First-principles data

1. MnMoF6 (space group No. 194): r2SCAN density of states within about 0.4 eV of the Fermi level 0.314 states/eV per atom, spin polarisation near the Fermi level 91.29 %, largest spin moment on one atom 4.786 μB